Calculated properties

At the hybrid DFT (HSE06) level, Gd incorporated on the Si sublattice in orthorhombic disilicon dinitride oxide (Cmc21) shows a nearest-neighbour Gd–O distance, charge state +3 of 2.10 Å, a gadolinium displacement from the lattice site in the +3 charge state of 2.46 Å, a nearest-neighbour Gd–O distance, charge state 0 of 2.08 Å, a gadolinium displacement from the lattice site in the 0 charge state of 0.98 Å, a nearest-neighbour Gd–O distance, charge state -1 of 2.07 Å and a gadolinium displacement from the lattice site in the -1 charge state of 0.42 Å.

According to hybrid DFT (HSE06), Gd incorporated on the Mg sublattice in rock salt magnesia has a nearest-neighbour Gd–O distance, charge state +1 of 2.22 Å and a gadolinium displacement from the lattice site in the +1 charge state of 0.00 Å.

According to DFT (r2SCAN), Gd incorporated on the Zn sublattice in rhombohedral indium gallium zinc oxide (R3m) has a nearest-neighbour Gd–O distance, charge state +1 of 2.14 Å and a gadolinium displacement from the lattice site in the +1 charge state of 0.03 Å.